Calculated properties

| Formula | Case | Theory | Remark | Triple donor level (3+/2+) above E$_v$ [eV] | Triple donor level (3+/2+) below E$_c$ [eV] |
|---|---|---|---|---|---|
| monoclinic HfO$_2$ | v$_{O}$–v$_{O}$ complex, O sites with 3 Hf ligands, mean bond length 2.08 Å, and 3 Hf ligands, mean bond length 2.08 Å, net spin moment 1 μB when the charge is +3 and 0 μB when it is +2 | DD-r2SCAN | the pair isn't bound at some charges | 3.73 | 2.85 |